r2SCAN run on P on the Ir site at the coincidence interface between IrAl(110) and Ta-terminated TaN(0001) in the WC structure, one impurity atom per 1.14 nm², near-coincidence match of 9:16 surface cells, in-plane rotation 5.9°, misfit accommodated by straining TaN -0.4% and -4.2% (remark: not checked against measurements; an idealized interface, with no sites tried inside the TaN; the host has moments that may be an artifact; the conductor would break within itself first) finished: ΔE_FS of a substitutional solute, bulk IrAl site to IrAl fracture surface (negative if bound) = -2.63 eV